Simulation summary

- CuO2F [C2221], -2% biaxial strain in the (001) plane: rev-vdW-DF2 average volume per atom 10.5 Å3/atom
- rhombohedral MgPb3S3Se [R3m], +1.5% (0001) biaxial strain: PET-MAD-S 1.6 (machine-learned potential) average volume per atom 25.4 Å3/atom